## tetragonal F3Li2Rb (I4/mmm)
PET-MAD-S 1.6 (machine-learned potential) results
ΔHf: -3.08 eV/atom

## triclinic ordered InP0.625Sb0.375 (P1), Se_{Sb} (site 1 of 3), 1 out of 6
DFT (LDA) results
remark: doubtful: it includes the strain energy of another functional's geometry
substitution energy: -0.50 eV

## cubic InPd3 (Pm-3m), Cd_{Pd}, 1 out of 24
vdW-DF-cx results
DOS within ~0.4 eV of EF: 0.627 states/eV per atom

## rhombohedral H2S2SeTh2 (R-3m)
rVV10 results
mean atomic volume: 20.9 Å^3/atom

## Co4Al3Ga5 (P-43m)
hybrid DFT (HSE06) results
remark: doubtful: it includes the strain energy of another functional's geometry
ΔHf: -0.02 eV/atom

## tetragonal CoCuRuTi3 (P4mm), W_{Ti} (next to 4 Co, 4 Ru and 6 Ti), 1 out of 12
DFT-PBEsol results
unit cell dimension a: 3.015 angstrom
cell parameter along the c axis: 8.975 angstrom
mean dopant-site bond length (CN = 14): 2.790 angstrom
per-atom volume change ΔV/V0: 0.085 %

## tetragonal AgAlPdPt (P4mm), Ge_{Al}, 1 out of 8
DFT (r2SCAN) results
substitution energy: 1.73 eV

## Mg2La3In (P4/mmm), (110) surface, 5.5 Å film
MS1 results
DOS within ~0.2 eV of EF: 1.189 states/eV per atom

## CaCoNiSi2 (I-4m2), (100) surface, 5.8 Å film
r2SCAN+rVV10 results
work function φ: 4.04 eV

## triclinic I4Po (P-1), Se_{I} (2-fold site), 1 out of 24
r2SCAN+D4 results
net μ_spin per cell: 1 Bohr magnetons
largest on-site spin moment: 0.491 Bohr magnetons

## monoclinic Hf3S2SeTe3 (Cm)
r2SCAN+D3(BJ) results
unit cell dimension a: 14.91 angstrom
cell length b: 3.815 angstrom
cell parameter along the c axis: 9.150 angstrom

## orthorhombic GaIn2Pt4Zn (Fmm2)
r2SCAN+D3(BJ) results
DOS within ~0.4 eV of EF: 0.372 states/eV per atom

## alpha-FeSi2, Ge_{Si}, 1 out of 16
DFT (r2SCAN) results
DOS within ~0.4 eV of EF: 0.387 states/eV per atom

## orthorhombic NbRu6Ta2Ti3 (Fmm2), Hf_{Ti} (site 3 of 3), 1 out of 6
mBEEF results
remark: doubtful: it includes the strain energy of another functional's geometry
substitution energy: 0.11 eV

## trigonal Ag2Ge2LaSr (P-3m1), (11-20) face, thickness t = 9.1 Å
hybrid DFT (HSE06) results
DOS within ~0.2 eV of EF: 0.498 states/eV per atom

## orthorhombic Ca2CuPd2 (Immm)
DFT-PBEsol results
incompressibility: 75 GPa

## PtAu8Ag6 (R-3), neutral Ag-on-Au antisite (next to 6 Ag and 7 Au), 30-atom cell
DFT (LDA) results
DOS within ~0.4 eV of EF: 0.275 states/eV per atom

## hexagonal In3Rh2Sc3 (P-62m), Ag_{Rh}, 1 out of 6
rev-vdW-DF2 results
DOS within ~0.4 eV of EF: 0.613 states/eV per atom

## Mn2Fe4Ga2C (P4/mmm)
SevenNet-0 (machine-learned potential) results
G_VRH: 67.24 GPa
E_VRH: 177.1 GPa
elastic stiffness c11: 292.1 GPa
elastic stiffness c12: 67.86 GPa
elastic stiffness c13: 131.9 GPa
elastic stiffness c33: 206.6 GPa

## Nb2AsP (Pc), neutral F interstitial, 32-atom cell
hybrid DFT (HSE06) results
theoretical E_LUMO − E_HOMO: 0.000 eV

## orthorhombic C4Si3Ti (Amm2)
DFT (r2SCAN) results
unit cell dimension a: 3.132 angstrom
cell length b: 6.314 angstrom
cell parameter along the c axis: 8.919 angstrom

## SrCo3B2 (P6/mmm), neutral Co vacancy, 36-atom cell, from the pure elements
r2SCAN+rVV10 results
defect formation energy: 2.09 eV

## gahnite (Al2O4Zn), Sc_{Al}, 1 out of 16
DFT (r2SCAN) results
remark: doubtful
substitution energy: -0.57 eV

## tetragonal ClNa3O4W (P4/nmm), P_{O}, 1 out of 16
hybrid DFT (HSE06) results
unit cell dimension a: 7.651 angstrom
cell parameter along the c axis: 5.424 angstrom
⟨dNN⟩ at the dopant site: 2.279 angstrom
per-atom volume change ΔV/V0: 4.614 %